When As_Ge in GeSi5 (No. 2) (site fraction 1/4) is calculated with PBE, the lattice constant a is 3.902 Å, the lattice constant b is 6.763 Å, the lattice constant c is 10.28 Å, the mean distance from the doped site to its 4 nearest neighbours is 2.472 Å and the change in volume per atom is -0.314 %.